Q: What does r2SCAN give for BaMgRuIn2 (P4/mmm)?
A: The mean atoms-in-molecules (AIM) charge on Ba is 1.17 e, the mean atoms-in-molecules (AIM) charge on Mg is 1.28 e, the mean atoms-in-molecules (AIM) charge on Ru is -2.03 e and the mean atoms-in-molecules (AIM) charge on In is -0.21 e.

Q: What does r2SCAN give for scheelite-type NaIO4?
A: The mean atoms-in-molecules (AIM) charge on Na is 0.91 e, the mean atoms-in-molecules (AIM) charge on I is 3.41 e and the mean atoms-in-molecules (AIM) charge on O is -1.08 e.

Task: estimate the r2SCAN+U result for MnCO3 (P2/c, #13).
Answer: mean atoms-in-molecules (AIM) charge on Mn 1.62 e, mean atoms-in-molecules (AIM) charge on C 2.38 e and mean atoms-in-molecules (AIM) charge on O -1.33 e

Task: estimate the r2SCAN+U result for Co2Ta2O7 (C2/m).
Answer: mean atoms-in-molecules (AIM) charge on Co 1.46 e, mean atoms-in-molecules (AIM) charge on Ta 2.93 e and mean atoms-in-molecules (AIM) charge on O -1.25 e

Q: What does r2SCAN+rVV10 give for Y5BTe2 (Pbam, #55)?
A: The mean atoms-in-molecules (AIM) charge on Y is 1.23 e, the mean atoms-in-molecules (AIM) charge on B is -2.55 e and the mean atoms-in-molecules (AIM) charge on Te is -1.79 e.

Q: What does r2SCAN+rVV10 give for Sc2CBr2 (R-3m, #166)?
A: The mean atoms-in-molecules (AIM) charge on Sc is 1.79 e, the mean atoms-in-molecules (AIM) charge on C is -2.19 e and the mean atoms-in-molecules (AIM) charge on Br is -0.69 e.

Q: What does r2SCAN give for Fe2PS3 (Pm)?
A: The mean atoms-in-molecules (AIM) charge on Fe is 0.73 e, the mean atoms-in-molecules (AIM) charge on P is 0.04 e and the mean atoms-in-molecules (AIM) charge on S is -0.50 e.

Task: estimate the r2SCAN+rVV10 result for Na2C6O4Br2·4H2O (P-1, #2).
Answer: mean atoms-in-molecules (AIM) charge on Na 0.90 e, mean atoms-in-molecules (AIM) charge on H 0.62 e, mean atoms-in-molecules (AIM) charge on C 0.58 e, mean atoms-in-molecules (AIM) charge on O -1.24 e and mean atoms-in-molecules (AIM) charge on Br -0.11 e

Q: What does r2SCAN give for Ag6InAl2 (C2/c, #15)?
A: The mean atoms-in-molecules (AIM) charge on Ag is -0.43 e, the mean atoms-in-molecules (AIM) charge on In is 0.38 e and the mean atoms-in-molecules (AIM) charge on Al is 1.10 e.

Task: estimate the r2SCAN result for Hg2Zn2OF6 (Fd-3m).
Answer: mean atoms-in-molecules (AIM) charge on Hg 1.22 e, mean atoms-in-molecules (AIM) charge on Zn 1.52 e, mean atoms-in-molecules (AIM) charge on O -0.93 e and mean atoms-in-molecules (AIM) charge on F -0.76 e

Q: What does r2SCAN give for NaRa4CuO4(CO3)2 (I-42m)?
A: The mean atoms-in-molecules (AIM) charge on Na is 0.88 e, the mean atoms-in-molecules (AIM) charge on Ra is 1.63 e, the mean atoms-in-molecules (AIM) charge on Cu is 1.15 e, the mean atoms-in-molecules (AIM) charge on C is 2.33 e and the mean atoms-in-molecules (AIM) charge on O is -1.32 e.

Q: What does r2SCAN give for Ca2Au3In (Imm2)?
A: The mean atoms-in-molecules (AIM) charge on Ca is 1.45 e, the mean atoms-in-molecules (AIM) charge on Au is -0.98 e and the mean atoms-in-molecules (AIM) charge on In is 0.04 e.

Q: What does r2SCAN give for Ta6RhPt (Pm-3, #200)?
A: The mean atoms-in-molecules (AIM) charge on Ta is 0.67 e, the mean atoms-in-molecules (AIM) charge on Rh is -1.80 e and the mean atoms-in-molecules (AIM) charge on Pt is -2.20 e.

Task: estimate the r2SCAN result for Ti4Cu2Ga5 (P2/m, #10).
Answer: mean atoms-in-molecules (AIM) charge on Ti 1.15 e, mean atoms-in-molecules (AIM) charge on Cu -0.77 e and mean atoms-in-molecules (AIM) charge on Ga -0.62 e

Task: estimate the r2SCAN+rVV10 result for C8H6Br2I3S6 (Cmcm, #63).
Answer: mean atoms-in-molecules (AIM) charge on C -0.24 e, mean atoms-in-molecules (AIM) charge on H 0.08 e, mean atoms-in-molecules (AIM) charge on S 0.34 e, mean atoms-in-molecules (AIM) charge on I -0.22 e and mean atoms-in-molecules (AIM) charge on Br 0.05 e

Q: What does r2SCAN+rVV10 give for Fr5CuPoO2 (P4/mmm, #123)?
A: The mean atoms-in-molecules (AIM) charge on Fr is 0.74 e, the mean atoms-in-molecules (AIM) charge on Cu is 0.33 e, the mean atoms-in-molecules (AIM) charge on Po is -1.37 e and the mean atoms-in-molecules (AIM) charge on O is -1.34 e.